DFT results

| Compound | Space group | Theory | Modulus of rigidity [GPa] | Tensile modulus [GPa] |
|---|---|---|---|---|
| MgCl6 | C2/m | r²SCAN+rVV10 | 8 | 21 |